Computed values

When an O atom (bonded to 2 In and 1 Zn; 3.52 Å from the defect) at an O vacancy holding two H (charge +2; as one H on metal and a hydroxyl; the missing O was bonded to 2 Ga and 1 Zn; nearest metals Ga at 1.9 Å, Ga at 1.9 Å, Zn at 2.6 Å, In at 3.6 Å and Ga at 3.8 Å) in amorphous InGaZnO4 of low density (5.24 g/cm³) is calculated with r²SCAN (remark: not checked against measurements; a learned potential made the glass; without the cell's charged background, about 0.2 eV higher per unit of positive charge; with the core hole its sign may differ), the O 1s XPS binding energy shift (initial-state approximation) referenced to the mean of all O sites in the defect-free film is -0.06 eV and the ΔE$_{B}$(O 1s, initial state) with respect to the same site in the defect-free cell is 0.56 eV.